Calculated properties

| Crystal | Space group | Theory | Result |
|---|---|---|---|
| Pd8AuSi2 | No. 71 | r²SCAN | colour CIELAB (L*) 83; colour CIELAB (a*) 1; colour CIELAB (b*) 6; colour CIELAB (C*) 6 |
| Ba4AgAu | No. 123 | r²SCAN | magnetisation 0.011 T; spin polarisation at Fermi level -15 % |
| HfFe2Al5 | I4/mmm | r²SCAN | mean Bader basin volume (Hf) 16.9 Å³; mean Bader basin volume (Fe) 17.6 Å³; mean Bader basin volume (Al) 13.1 Å³ |
| Fe2Pt3 | Fdd2 | r²SCAN | volume 14.5 Å³ per atom |